First-principles data

Formula, Symmetry, System, Theory, Result
Cu2CsI3, Cmcm, "Te substitutional on I (Te_I) (5-fold site), sublattice concentration 1/12", PBE, lattice parameter a 11.26 Å; cell parameter along the b axis 14.33 Å; cell length c 5.762 Å; average nearest-neighbor distance at the 2-coordinate dopant site 2.465 Å; atomic volume change ΔΩ/Ω0 -0.083 %
MoSi2C3, P3m1, -, SevenNet-0 (machine-learned potential), formation enthalpy 0.0 eV per atom